We ran r2SCAN on Rh4 Ru3 Sc8 (space group Pm-3m, No. 221) and found that its density is 6.85 g cm⁻³, its energy relative to the most stable decomposition products is 28 meV atom⁻¹, its crystal binding energy relative to isolated atoms is 5.67 eV atom⁻¹ and its DOS(E<sub>F</sub>) is 0.38 per eV per atom. We ran PBE on Eu2 Ir3 Os1 Si4 (space group P-4m2, No. 115) and found that its density is 11.33 g cm⁻³, its energy relative to the most stable decomposition products is -11 meV atom⁻¹, its crystal binding energy relative to isolated atoms is 6.14 eV atom⁻¹ and its DOS(E<sub>F</sub>) is 0.59 per eV per atom. We ran r2SCAN+rVV10 on Ag1 F12 Ta2 (space group P-1, No. 2) and found that its density is 5.54 g cm⁻³, its energy relative to the most stable decomposition products is -9 meV atom⁻¹ and its crystal binding energy relative to isolated atoms is 5.10 eV atom⁻¹. We ran r2SCAN+rVV10 on Hf2S (space group P63/mmc) (no spin) and found that its density is 11.22 g cm⁻³, its crystal binding energy relative to isolated atoms is 6.68 eV atom⁻¹ and its DOS(E<sub>F</sub>) is 0.371 per eV per atom. Experiment gives Hf2S (P63/mmc) a density of 11 g/cm³ (x-ray).